Simulation summary

crystal	system	theory	remark	result
InMe3 adsorbed on Ge(100)-(2×1), with one SH and one H on each dimer, and every SH on the same side of the row	coverage 0.78 × 10¹⁴ cm⁻², molecular state	ωB97M-V//r²SCAN+rVV10	not checked against measurements; at best metastable, as a reacted form is lower in r2SCAN+rVV10	energy of adsorption, negative when adsorption is favorable -0.78 eV
1,3-CHD* on Mo(110) precovered with 3.6 N(CH3)2 nm⁻²	1.12 nm² cell, chd: 1,3-cyclohexadiene	optB88-vdW//rev-vdW-DF2	the same calculation in rev-vdW-DF2 missed its lab check on clean surfaces; the layer rearranges into a higher form than its reference, and a lower one may exist	Ead (negative = bound) -1.09 eV; adsorption energy relative to that on the clean surface (positive = destabilized) 1.36 eV
NH3 adsorbed on Ir(211) precovered with 12.8 F per nm²	1.09 nm² cell	r²SCAN+rVV10//rev-vdW-DF2	the same calculation in rev-vdW-DF2 missed its lab check on clean surfaces; the layer rearranges into a higher form than its reference, and a lower one may exist	Ead (negative = bound) -2.21 eV; adsorption energy relative to that on the clean surface (positive = destabilized) -0.58 eV
MoOCl4 on clean monoclinic HfO2(-111)	coverage 0.76 × 10¹⁴ cm⁻², molecular state	HSE06-D3//r²SCAN+rVV10	not checked against measurements	energy of adsorption, negative when adsorption is favorable -3.43 eV
SiH3CH3 adsorbed on Si-terminated Mo3Si(110) precovered with 8.9 Cl per nm²	1.35 nm² cell	optB88-vdW//rev-vdW-DF2	the same calculation in rev-vdW-DF2 missed its lab check on clean surfaces	Ead (negative = bound) -0.26 eV
H2O/HfN(100) with mixed Hf/N termination	-	rev-vdW-DF2	this method missed its lab check	Ead (negative = bound) -0.79 eV
SiH(NMe2)3 adsorbed on Si(111), with one Cl on each top Si atom	coverage 0.87 × 10¹⁴ cm⁻², molecular state	rev-vdW-DF2//r²SCAN+rVV10	not checked against measurements; the gap nearly closes, so it's sensitive to the cell and method	energy of adsorption, negative when adsorption is favorable -0.45 eV
adsorbed C2H4 on a bare β-Ga2O3 (010) surface	coverage 0.73 × 10¹⁴ cm⁻², molecular state	rev-vdW-DF2//r²SCAN+rVV10	the surface is metastable, as it has a lower form; a bond of the surface opens	energy of adsorption, negative when adsorption is favorable -1.87 eV
CH3 adsorbed on Ru(0001) with an F precoverage of 11.8 nm⁻²	in-plane cell area 1.02 nm²	r²SCAN+rVV10//rev-vdW-DF2	the same calculation in rev-vdW-DF2 missed its lab check on clean surfaces	Ead (negative = bound) -1.54 eV; adsorption energy relative to that on the clean surface (positive = destabilized) 0.93 eV
ZnEt2 adsorbed on hydroxylated tetragonal SrTiO3(001), SrO-ended, with 3.3 OH that bridge two Sr and 3.3 lattice OH per nm²	coverage 0.83 × 10¹⁴ cm⁻², molecular state	RPBE-D3//r²SCAN+rVV10	not checked against measurements; the real surface's reconstruction is left out; the surface is metastable, as it has a lower form; a bond of the surface opens	energy of adsorption, negative when adsorption is favorable -1.23 eV
SiH2I2(ads) on Si-terminated t-WSi2(112) (Br precoverage = 6.4 nm⁻²)	in-plane cell area 1.24 nm²	optB88-vdW//rev-vdW-DF2	the same calculation in rev-vdW-DF2 missed its lab check on clean surfaces; the surface itself rearranges; the layer has a lower arrangement that the search missed	Ead (negative = bound) -0.61 eV; adsorption energy relative to that on the clean surface (positive = destabilized) 0.09 eV
dmbd adsorbed on Al/Ru-terminated RuAl(110)	dmbd: 2,3-dimethylbutadiene	r²SCAN+rVV10//rev-vdW-DF2	the same calculation in rev-vdW-DF2 missed its lab check; the slab's lower magnetic state isn't used	Ead (negative = bound) -2.45 eV; E_form using CH4 gas and H2 gas as references 4.07 eV